DFT results

| Crystal | Space group | Case | Theory | Remark | Result |
|---|---|---|---|---|---|
| wurtzite GaN | P63mc | F on N's site next to Mn on Ga's site, in its lowest form at each charge | r²SCAN | not checked against measurements | V_rel (q = +1, E_F = VBM) 8.4 Å3; relaxation volume in charge state +1 with the Fermi level at the conduction band minimum 14.1 Å3; rate of change of the formation energy with equibiaxial tensile strain in (001), charge +1, Fermi level at the top of the valence band -190 meV/%; strain derivative of the defect formation energy for uniaxial stress along [100] (tensile strain positive), charge state +1, E_F at the VBM, minimum over defect orientations -68 meV/%; maximum strain derivative of the defect formation energy over orientations, uniaxial tension along [100], charge state +1, Fermi level at the VBM -62 meV/% |
| ordered Hf0.5Zr0.5O2 | Pc | Ti–Al complex (Ti_Hf–Al_Zr), ordered alloy, ground-state structure in each charge state | DD-r2SCAN | not checked against measurements | V_rel (q = -2, E_F = VBM) -1.0 Å3; relaxation volume in charge state -2 with the Fermi level at the conduction band minimum -5.3 Å3 |
| α-Al2O3 | R-3c | Ca on Al's site next to Ca on Al's site, in its lowest form at each charge | DD-r2SCAN | the pair may not be bound; not checked against measurements | V_rel (q = -2, E_F = VBM) 25.1 Å3; relaxation volume in charge state -2 with the Fermi level at the conduction band minimum 9.0 Å3; rate of change of the formation energy with equibiaxial tensile strain in (001), charge -2, Fermi level at the top of the valence band -1027 meV/%; strain derivative of the defect formation energy for uniaxial stress along [100] (tensile strain positive), charge state -2, E_F at the VBM, minimum over defect orientations -386 meV/%; maximum strain derivative of the defect formation energy over orientations, uniaxial tension along [100], charge state -2, Fermi level at the VBM -341 meV/% |
| monoclinic HfO2 | - | S–In complex (S_O–In_Hf), minimum-energy configuration at every charge state | r²SCAN | not checked against measurements | V_rel (q = +1, E_F = VBM) 9.6 Å3; relaxation volume in charge state +1 with the Fermi level at the conduction band minimum 10.4 Å3; rate of change of the formation energy with equibiaxial tensile strain in (001), charge +1, Fermi level at the top of the valence band -227 meV/%; first derivative of the defect formation energy with respect to tensile strain, [100] uniaxial stress, q = +1, Fermi level pinned at the top of the valence band -57 meV/% |
| cubic GaP | - | vacancy–Cd complex (Va_P–Cd_Ga), minimum-energy configuration at every charge state | DD-r2SCAN | not checked against measurements | V_rel (q = -1, E_F = VBM) -12.1 Å3; relaxation volume in charge state -1 with the Fermi level at the conduction band minimum -9.3 Å3; min. slope of formation energy vs. (001) biaxial tensile strain across orientational variants of the defect, q = -1, E_F = VBM 56 meV/%; biaxial strain coefficient of the defect formation energy ((001) plane, tensile positive), highest value over all orientations, charge state -1, Fermi energy at the valence-band edge 124 meV/%; strain derivative of the defect formation energy for uniaxial stress along [110] (tensile strain positive), charge state -1, E_F at the VBM, minimum over defect orientations -16 meV/%; maximum strain derivative of the defect formation energy over orientations, uniaxial tension along [110], charge state -1, Fermi level at the VBM 71 meV/% |
| 4H-SiC | P63mc | P–Be complex (P_C–Be_Si), minimum-energy configuration at every charge state | DD-r2SCAN | not checked against measurements | V_rel (q = -1, E_F = VBM) 9.4 Å3; relaxation volume in charge state -1 with the Fermi level at the conduction band minimum 8.9 Å3; rate of change of the formation energy with equibiaxial tensile strain in (001), charge -1, Fermi level at the top of the valence band -214 meV/%; strain derivative of the defect formation energy for uniaxial stress along [100] (tensile strain positive), charge state -1, E_F at the VBM, minimum over defect orientations -92 meV/%; maximum strain derivative of the defect formation energy over orientations, uniaxial tension along [100], charge state -1, Fermi level at the VBM -82 meV/% |
| Al | Fm-3m | vacancy-trapped bromine, nearest neighbors of Br: 12 Al | r²SCAN | rough, from a coarse k-mesh | defect relaxation volume 9.6 Å3 |
| rutile SnO2 | - | Fe substituting for Sn (Fe_Sn), minimum-energy configuration at every charge state | DD-r2SCAN | not checked against measurements | V_rel (q = -1, E_F = VBM) -1.9 Å3; relaxation volume in charge state -1 with the Fermi level at the conduction band minimum -10.5 Å3 |
| HfSiO4 | I41/amd | Y on Hf's site next to Y on Hf's site, in its lowest form at each charge | HSEsol | the pair may not be bound; not checked against measurements | V_rel (q = -2, E_F = VBM) 17.9 Å3; relaxation volume in charge state -2 with the Fermi level at the conduction band minimum 10.7 Å3; rate of change of the formation energy with equibiaxial tensile strain in (001), charge -2, Fermi level at the top of the valence band -360 meV/%; strain derivative of the defect formation energy for uniaxial stress along [100] (tensile strain positive), charge state -2, E_F at the VBM, minimum over defect orientations -171 meV/%; maximum strain derivative of the defect formation energy over orientations, uniaxial tension along [100], charge state -2, Fermi level at the VBM -169 meV/% |
| rock-salt ZrN | Fm-3m | Zn on Zr's site | RPBE | not checked against measurements | defect relaxation volume -2.0 Å3; strain derivative of the formation energy under tensile biaxial strain in the (001) plane 46 meV/%; slope of defect formation energy vs. axial tensile strain, uniaxial stress in the [100] direction 19 meV/% |
| rhombohedral LaAlO3 | R-3c | F on O's site next to a vacancy of O, in the lowest form on its migration path | r²SCAN | rough, as the host's stress is far from linear; the pair may not be bound; a rival form or path lies close; not checked against measurements | V_rel (q = +3, E_F = VBM) 1.7 Å3; relaxation volume in charge state +3 with the Fermi level at the conduction band minimum -1.2 Å3 |
| monoclinic ZrO2 | - | La–Al complex (La_Zr–Al_Zr), minimum-energy configuration at every charge state | r²SCAN | not checked against measurements | V_rel (q = -2, E_F = VBM) 10.7 Å3; relaxation volume in charge state -2 with the Fermi level at the conduction band minimum 10.5 Å3; rate of change of the formation energy with equibiaxial tensile strain in (001), charge -2, Fermi level at the top of the valence band -98 meV/%; first derivative of the defect formation energy with respect to tensile strain, [100] uniaxial stress, q = -2, Fermi level pinned at the top of the valence band -132 meV/% |
| WC | P-6m2 | interstitial Cl, most stable site, Cl takes a site of C and pushes that atom out, Cl next to 6 W and 9 C, host C displaced off the lattice sites | r²SCAN | rough, from a coarse k-mesh | defect relaxation volume 16.3 Å3 |
| Zr | P63/mmc | C diffusing interstitially, highest saddle point along the three-dimensional migration path, C with 5 Zr in its first coordination shell | r²SCAN | rough, from a coarse k-mesh | defect relaxation volume 6.3 Å3 |
| cubic BAs | F-43m | Si on As's site next to a vacancy of B, in its lowest form at each charge | DD-r2SCAN | not checked against measurements | V_rel (q = -1, E_F = VBM) -3.2 Å3; relaxation volume in charge state -1 with the Fermi level at the conduction band minimum -2.2 Å3; min. slope of formation energy vs. (001) biaxial tensile strain across orientational variants of the defect, q = -1, E_F = VBM 7 meV/%; biaxial strain coefficient of the defect formation energy ((001) plane, tensile positive), highest value over all orientations, charge state -1, Fermi energy at the valence-band edge 121 meV/%; strain derivative of the defect formation energy for uniaxial stress along [110] (tensile strain positive), charge state -1, E_F at the VBM, minimum over defect orientations -42 meV/%; maximum strain derivative of the defect formation energy over orientations, uniaxial tension along [110], charge state -1, Fermi level at the VBM 81 meV/% |
| bromellite (BeO) | - | vacancy–Li complex (Va_Be–Li_Be), minimum-energy configuration at every charge state | DD-r2SCAN | not checked against measurements | relaxation volume in charge state 0 7.8 Å3; dE_f/dε for biaxial strain in the (001) plane, tension positive, q = 0 -206 meV/%; strain derivative of the defect formation energy for uniaxial stress along [100] (tensile strain positive), charge state 0, minimum over defect orientations -79 meV/%; dE_f/dε for uniaxial stress ∥ [100] (ε > 0 in tension, q = 0, max. over orientations) -76 meV/% |
| B4 ZnO | - | vacancy–Sc complex (Va_Zn–Sc_Zn), lowest-energy state along the hop path | PBEsol | a rival form or path lies close; not checked against measurements | V_rel (q = -1, E_F = VBM) 1.1 Å3; relaxation volume in charge state -1 with the Fermi level at the conduction band minimum -0.5 Å3 |
| zircon-type ZrSiO4 | - | Y–F complex (Y_Zr–F_O), minimum-energy configuration at every charge state | DD-r2SCAN | not checked against measurements | V_rel (q = +1, E_F = VBM) 9.9 Å3; relaxation volume in charge state +1 with the Fermi level at the conduction band minimum 14.2 Å3 |
| rutile GeO2 | P42/mnm | vacancy–Si complex (Va_O–Si_Ge), minimum-energy configuration at every charge state | HSE06 | not checked against measurements | relaxation volume in charge state 0 -0.7 Å3; dE_f/dε for biaxial strain in the (001) plane, tension positive, q = 0 -130 meV/%; slope of defect formation energy vs. axial tensile strain, uniaxial stress in the [100] direction, q = 0 -36 meV/% |
| cubic Y2O3 | Ia-3 | Hf at an interstitial site (Hf_i), lowest-energy state along the hop path | HSE06 | not checked against measurements | V_rel (q = +2, E_F = VBM) 14.1 Å3; relaxation volume in charge state +2 with the Fermi level at the conduction band minimum 23.4 Å3 |
| B1 MgO | - | Ti–Li complex (Ti_Mg–Li_Mg), minimum-energy configuration at every charge state | r²SCAN | not checked against measurements | V_rel (q = +1, E_F = VBM) 0.1 Å3; relaxation volume in charge state +1 with the Fermi level at the conduction band minimum 9.9 Å3; min. slope of formation energy vs. (001) biaxial tensile strain across orientational variants of the defect, q = +1, E_F = VBM -6 meV/%; biaxial strain coefficient of the defect formation energy ((001) plane, tensile positive), highest value over all orientations, charge state +1, Fermi energy at the valence-band edge 9 meV/%; strain derivative of the defect formation energy for uniaxial stress along [110] (tensile strain positive), charge state +1, E_F at the VBM, minimum over defect orientations -3 meV/%; maximum strain derivative of the defect formation energy over orientations, uniaxial tension along [110], charge state +1, Fermi level at the VBM 8 meV/% |
| diamond cubic Si | Fd-3m | vacancy–Ga complex (Va_Si–Ga_Si), minimum-energy configuration at every charge state | DD-r2SCAN | - | V_rel (q = +1, E_F = VBM) -3.5 Å3; relaxation volume in charge state +1 with the Fermi level at the conduction band minimum -6.3 Å3; rate of change of the formation energy with equibiaxial tensile strain in (001), charge +1, Fermi level at the top of the valence band 28 meV/%; strain derivative of the defect formation energy for uniaxial stress along [110] (tensile strain positive), charge state +1, E_F at the VBM, minimum over defect orientations 8 meV/%; maximum strain derivative of the defect formation energy over orientations, uniaxial tension along [110], charge state +1, Fermi level at the VBM 18 meV/% |
| HfN | Fm-3m | Ar bound to the Hf vacancy, Ar adjacent to 6 N and 12 Hf | r²SCAN | rough, from a coarse k-mesh | defect relaxation volume 8.4 Å3 |
| alpha-quartz SiO2 | P3221 | P–Mg complex (P_Si–Mg_Si), minimum-energy configuration at every charge state | HSE06 | not checked against measurements | relaxation volume in charge state 0 9.0 Å3 |
| sphalerite (ZnS) | - | vacancy–Al complex (Va_Zn–Al_Zn), minimum-energy configuration at every charge state | HSE06 | not checked against measurements | V_rel (q = -1, E_F = VBM) -8.5 Å3; relaxation volume in charge state -1 with the Fermi level at the conduction band minimum -18.7 Å3; min. slope of formation energy vs. (001) biaxial tensile strain across orientational variants of the defect, q = -1, E_F = VBM 26 meV/%; biaxial strain coefficient of the defect formation energy ((001) plane, tensile positive), highest value over all orientations, charge state -1, Fermi energy at the valence-band edge 36 meV/%; strain derivative of the defect formation energy for uniaxial stress along [110] (tensile strain positive), charge state -1, E_F at the VBM, minimum over defect orientations 10 meV/%; maximum strain derivative of the defect formation energy over orientations, uniaxial tension along [110], charge state -1, Fermi level at the VBM 18 meV/% |
| V2AlC | P63/mmc | O bound to the V vacancy, O adjacent to 3 Al and 1 V | r²SCAN | rough, from a coarse k-mesh | defect relaxation volume 3.3 Å3 |
| c-In2O3 | - | Ga–Ga complex (Ga_In–Ga_In), minimum-energy configuration at every charge state | r²SCAN | not checked against measurements | V_rel (q = +1, E_F = VBM) -14.5 Å3; relaxation volume in charge state +1 with the Fermi level at the conduction band minimum -9.1 Å3 |
| MoSi2 | I4/mmm | vacant Si site (Va_Si) | r²SCAN | - | Ω_rel (supercell size: 300 sites) -2.8 Å3 |
| NiAl | Pm-3m | I trapped at a vacancy of Ni, I next to 8 Al and 6 Ni | r²SCAN | rough, from a coarse k-mesh | defect relaxation volume 20.0 Å3 |
| BN | F-43m | C on N's site next to a vacancy of N, in the lowest form on its migration path | HSE06 | not checked against measurements | relaxation volume in charge state 0 0.8 Å3 |
| Si2N2O | Cmc21 | Co at an interstitial site (Co_i), lowest-energy state along the hop path | PBEsol | a rival form or path lies close; not checked against measurements | V_rel (q = +1, E_F = VBM) -9.2 Å3; relaxation volume in charge state +1 with the Fermi level at the conduction band minimum 1.2 Å3 |
| zinc blende ZnSe | F-43m | vacancy–Li complex (Va_Se–Li_Zn), minimum-energy configuration at every charge state | r²SCAN | not checked against measurements | V_rel (q = +1, E_F = VBM) 17.5 Å3; relaxation volume in charge state +1 with the Fermi level at the conduction band minimum 28.0 Å3; rate of change of the formation energy with equibiaxial tensile strain in (001), charge +1, Fermi level at the top of the valence band -59 meV/%; strain derivative of the defect formation energy for uniaxial stress along [110] (tensile strain positive), charge state +1, E_F at the VBM, minimum over defect orientations -38 meV/%; maximum strain derivative of the defect formation energy over orientations, uniaxial tension along [110], charge state +1, Fermi level at the VBM -21 meV/% |